Calculated properties

When the (11-20) surface of KLiS [P63/mmc] (4.2 Å film) is calculated with r2SCAN, the surface energy σ is 0.46 J/m^2.

When the (11-20) face of BaSr2Mg2In2 [R-3m, no. 166] (13.0 Å film) is calculated with AM05, the electronic density of states near the Fermi level (within about 0.2 eV) is 0.754 states/eV per atom.

When SrCrNiP2 [F222, no. 22] is calculated with PBEsol+DMFT, the largest long-lived d-shell local moment in the paramagnetic state is 0.752 μB, the largest unscreened (instantaneous) d-shell local moment is 2.111 μB and the quasiparticle mass renormalisation is 1.567.

We ran TASK on the (010) surface of CaLaAgTe3 [P21/m] (4.3 Å film) and found that its electron affinity is 2.96 eV.